- activated complex through which BBr3 and TiCl4 exchange ligands in the gas phase to form BBr2Cl and TiBrCl3, singlet PES, step 1/2: ωB97X-D3(BJ) Ti-Br distance (bond that the reaction forms) 2.84 Å, Ti-Br Mayer bond order (bond that the reaction forms) 0.38